First-principles data

Formula; Symmetry; Case; Method; Remark; Formation energy [eV per atom]; measured
CrFe3; R-3m; -; BLYP; doubtful; 0.1; -
Rb2CuAuC4; P4/mmm, #123; -; DFT (PBEsol); -; 0.3; -
RbSbV2O6; I-42m, #121; -; DFT (PBEsol); doubtful; -1.9; -
Ba3Sc2Bi4; C2/m, #12; -; DFT (r2SCAN); -; -1.0; -
Sr2CrTaO6; Fm-3m, #225; ferromagnetic configuration; DFT (r2SCAN); -; -3.2; -
Ca6As3P; Cm, #8; -; DFT (r2SCAN); doubtful: it includes the strain energy of another functional's geometry; -1.3; -
Mn2Ni2Au; P4/mbm, #127; -; SevenNet-l3i5 (machine-learned potential); doubtful: it relaxed to a cell whose proportions differ from the given one's by over 8%; 0.0; -
Ta2VFe3; P63/mmc, #194; -; MACE-MPA-0 (machine-learned potential); -; -0.2; -
Hf4CO; Cmmm, #65; -; DFT (PBEsol); -; -1.2; -
Ta3Cr2Rh; P4/mmm, #123; -; MS-PBEl; doubtful: it includes the strain energy of another functional's geometry; -0.2; -
LuPt3Ge; P4mm, #99; -; hybrid DFT (HSE06); -; -1.0; -
RuAlC; P21/m; -; DFT (PBEsol); -; 0.4; -
Sn3Ge7Si6; R3m, #160; -; MACE-MPA-0 (machine-learned potential); -; 0.1; -
HfFePtSi2; I-4m2; -; hybrid DFT (HSE06); -; -0.6; -
Co4Si; I4/m; spins ferromagnetic; DFT (PBEsol); -; -0.3; -
TiAgNiGa; F-43m, #216; -; AM05; -; -0.3; -
Ga2Al4AsBi5; P3m1, #156; -; DFT (PBEsol); -; 0.0; -
SrPbBi2; P4/mmm; -; DFT (PBEsol); -; -0.5; -
scheelite-type LuAsO4; -; -; DFT (r2SCAN); -; -2.6; -
TiMnCo4Pb2; P4/nmm, #129; -; DFT (r2SCAN); doubtful: it includes the strain energy of another functional's geometry; 0.1; -
YHfPt6; Amm2, #38; -; MACE-MPA-0 (machine-learned potential); -; -1.1; -
BeMgO2; I-42d, #122; -; BEEF-vdW; -; -2.7; -
Pb7SSe5Te; R3m; -; vdW-DF2; doubtful: it includes the strain energy of another functional's geometry; -0.6; -
Cs3K3Bi2; P3m1, #156; -; r2SCAN-L; doubtful: it includes the strain energy of another functional's geometry; -0.5; -
Sn5C4O; Immm; -; DFT (PBEsol); -; 0.7; -
NbCo3Al2; P4/mmm; -; DFT (r2SCAN); doubtful: it includes the strain energy of another functional's geometry; -0.4; -
Ca2PdRh3Ge2P2; C2, #5; -; DFT (r2SCAN); -; -0.9; -
CdSnAs2; Ama2, #40; -; MS-PBEl; doubtful: it includes the strain energy of another functional's geometry; -0.1; CdSnAs2 (I-42d): formation enthalpy = -0.157 eV/atom
HfTa2C; Cmcm, #63; -; DFT (r2SCAN); -; -0.4; -
CaTiF5; Immm, #71; -; DFT (PBEsol); "not the ground state; doubtful: it relaxed to a cell whose proportions differ from the given one's by over 8%"; -3.6; -
Mo3PtS7Te; Pm; -; optPBE-vdW; -; -0.7; -
Ca2MgO3; P-3m1, #164; -; DFT (PBEsol); -; -2.9; -